Formula	Case	Functional	Remark	Result
slab model of the orthorhombic Pca21 ZrO2 (111) surface (free-standing, 5 cation layers)	polarization along c, 1 Cl⁻ adsorbed on the positive surface and 1 H⁺ on the negative surface per 46 Å² cell	r2SCAN on r2SCAN+rVV10 geometries	not checked against measurements	surface energy γ (mean of both faces, relative to the crystal and free HCl at 0 K) 0.9 J/m²; energy with respect to the bulk monoclinic (P21/c) phase and isolated HCl at 0 K 307.8 meV per cation; energy of the uncleaved crystal above the bulk monoclinic phase (space group P21/c) 50.0 meV per cation; E_ads per charge pair put on the faces of the bare film by taking up HCl (negative if favourable) -2.546 eV
(11-20) slab in vacuum with 8 cation layers cleaved from bulk wurtzite GaN (space group P6_3mc)	unpassivated	r2SCAN+rVV10	not checked against measurements	surface energy γ (mean of both faces) 2.2 J/m²; energy relative to bulk wurtzite (P63mc) 489.2 meV per cation; absolute electrostatic potential energy difference between the vacuum regions on either side of the slab 0.00 eV
a free-standing (001) film of 6 cation layers cut from polar orthorhombic (Pca21) HfO2	polar axis c, in-plane lattice relaxed, with areas as cut, with 1 × (OH⁻ added on the positive face and H⁺ added on the negative face) per 26 Å² cell	one-shot HSE06 on r2SCAN+rVV10 orbitals and geometries	not checked against measurements	surface energy γ (mean of both faces, relative to the crystal and free H2O at 0 K) 1.2 J/m²; energy with respect to the bulk monoclinic (P21/c) phase and isolated H2O at 0 K 409.6 meV per cation; energy of the uncleaved crystal above the bulk monoclinic phase (space group P21/c) 71.9 meV per cation
antipolar Pbca Hf0.5Zr0.5O2 (100) slab in vacuum (6 cation layers)	indexed with a = 10.0 Å, b = 5.2 Å, c = 5.1 Å, alternating Hf/Zr layers, coverage of 3 H2O per 27 Å² surface cell on each side	one-shot HSE06 on r2SCAN+rVV10 orbitals and geometries	the same calculation in r2SCAN+rVV10 missed its lab check	surface energy γ (mean of both faces, relative to the crystal and free H2O at 0 K) -0.3 J/m²; E_ads per H2O on the clean slab (negative if exothermic) -1.182 eV
free-standing brookite TiO2(100) slab with 6 cation layers	indices for (a, b, c) = (9.2, 5.4, 5.1) Å, 1 NH3(ads) per 28 Å² on each side	PBEsol on r2SCAN+rVV10 geometries	not checked against measurements	surface energy γ (mean of both faces, relative to the crystal and free NH3 at 0 K) 0.2 J/m²; E_ads per NH3 on the clean slab (negative if exothermic) -1.352 eV
(1 5 3)-oriented cobalt disilicide surface	CaF2 type, unreconstructed, vicinal of (111), intact Si-Co-Si terrace layer, lowest-energy edge (PBEsol, midpoint μ), min. CN = 5 at Si, ΔN_Si = +1 per period vs. bulk + terraces	GGA-PBEsol	not checked against measurements	surface energy γ (chemical potentials midway between the pure elements' limits) 2.1 J/m²